[r²SCAN] W-doped Σ9 (114)[1-10] symmetric tilt grain boundary of fcc Rh, one segregated atom for every 1.23 nm² of boundary (remark: not checked against measurements; the host has moments that may be an artifact; the fracture surfaces are metastable): free-surface segregation energy from a substitutional site in bulk Rh (negative if bound) (solute at its most stable site on either fracture surface) = -0.52 eV